Calculated properties

tetragonal PdTa in P4/nmm, As_{Ta} center, 1-in-16 replacement; r2SCAN+SOC; density of states within about 0.4 eV of the Fermi level: 0.499 states/eV per atom
tetragonal Ga3ZnCa in I-4m2; HSE; density of states within about 0.4 eV of the Fermi level: 0.182 states/eV per atom
hP16-tungsten triboride; DFT-LDA; density of states within about 0.4 eV of the Fermi level: 0.090 states/eV per atom
hexagonal Sc8Te in P-62m; GGA-PBEsol; density of states within about 0.4 eV of the Fermi level: 1.179 states/eV per atom
rhombohedral YLaSbTe in R3m, Bi_{Sb} center, 1-in-7 replacement; DFT-LDA; density of states within about 0.4 eV of the Fermi level: 0.424 states/eV per atom
La2ScAg in P4mm; GGA-PBEsol; density of states within about 0.4 eV of the Fermi level: 1.314 states/eV per atom
BaV2P2 in I4/mmm, S substituting for P, 1 in 10; r²SCAN; density of states within about 0.4 eV of the Fermi level: 0.620 states/eV per atom
monoclinic PdMg11Ca in C2/m; GGA-PBEsol; density of states within about 0.4 eV of the Fermi level: 0.474 states/eV per atom